We ran r2SCAN on BeCdSn₂P₄ in I4̄, #82 and found that its calculated lowest direct band-gap energy E_dir is 1.180 eV.
When a neutral Ge vacancy in GeSiO4 in Cmmm (24-atom cell) is calculated with WC (remark: doubtful: the moment doesn't fit the electron count, so bands are partly filled on this k-mesh), the total spin magnetic moment of the cell is 3.607 μ_B and the maximum site-projected spin moment is 0.589 μ_B.
We ran PBE on Fe substituting for Zn in MgZnO2 in R3m (under +3% of biaxial strain in the (0001) plane ({111} on the underlying cubic axes), 1 in 7) (remark: doubtful: the moment doesn't fit the electron count, so bands are partly filled on this k-mesh) and found that its total spin magnetic moment of the cell is 4.109 μ_B and its maximum site-projected spin moment is 3.565 μ_B.
When As on a lattice site in trigonal Te (+1.2% biaxial strain in the (0001) plane, 1/27 doping) is calculated with PET-OMat-S (machine-learned potential) (remark: doubtful: it includes the strain energy of another functional's geometry), the substitution energy is 0.38 eV.
We ran LDA on the (11-20) surface of Si2CGe in R3m (6.6 Å film) and found that its average nearest-neighbour interatomic distance is 1.991 Å, its film thickness measured between the outermost atomic centers is 6.644 Å and its shortest interatomic distance d_min is 1.819 Å.
When CuAl₇(112̄0) in R3̄m, #166 (slab thickness = 4.3 Å) is calculated with PET-OMAD-S (machine-learned potential), the surface energy γ is 1.17 J/m².
We ran LDA on Ag₂In(112̄0) in R3m, #160 (slab thickness = 7.6 Å) (remark: doubtful) and found that its average DOS within approximately ±0.2 eV of the Fermi level is 0.297 states/eV per atom.
When α-GeTe(112̄0) in R3m, #160 (slab thickness = 4.2 Å) is calculated with HSE06@PBE, the calculated electronic band gap is 0.79 eV. Measurements on bulk GeTe (R3m) find an optical gap of 0.5 eV.